1. Hf3Zr3GaBi2 (P-62m): DFT-LDA (remark: doubtful: it includes the strain energy of another functional's geometry) energy relative to the composition-weighted average of Hf6GaBi2 and Zr6GaBi2 in their P-62m forms -40.67 meV atom⁻¹